DFT results

Task: estimate the PET-MAD-S 1.6 (machine-learned potential) result for HfSi5C6 in P3m1.
Answer: c11 421.1 GPa, c12 107.2 GPa, c13 72.53 GPa, c33 476.7 GPa and c44 -57.50 GPa